Compound & Symmetry & Case & Theory & Remark & Result \\
\hline
Cu₂In₂STeSe₂ & C2, No. 5 & - & LDA & - & energy of mixing from Cu2In2SSe3 and Cu2In2STe3 in the C2 structure 4.067 meV/atom \\
monoclinic Ag$_{2}$SiSe$_{3}$ & P2$_{1}$/c, no. 14 & on the lattice of Ag2SiS3 & PBEsol & doubtful & mean electronic relative permittivity 10.57; long-wavelength refractive index (mean over directions) 3.251 \\
B3 BeS & - & +2% biaxial strain in the (110) plane, other dimensions held & PBEsol & without LO-TO splitting & top optical phonon 555 cm-1 \\
tetragonal ZnSc$_{2}$Hf$_{3}$ & P4/mmm, no. 123 & - & PET-OMat-S (machine-learned potential) & - & energy of formation -0.01 eV/atom \\
monoclinic Li$_{2}$RbCsBrCl$_{3}$ & Cm, no. 8 & - & PBEsol+D3(BJ) & - & computed band gap 4.83 eV \\
orthorhombic Zn$_{2}$CdO$_{3}$ & Cmc2$_{1}$, no. 36 & - & PET-MAD-S 1.6 (machine-learned potential) & - & volume 13.1 Å³/atom \\
trigonal SnLiRbCl$_{6}$ & P312, no. 149 & +1.6% biaxial strain in the (0001) plane & DD-r²SCANH & - & computed smallest direct gap 6.758 eV \\
orthorhombic AlAgSeTe & I2$_{1}$2$_{1}$2$_{1}$, no. 24 & - & HSE06 & - & computed smallest direct gap 2.055 eV \\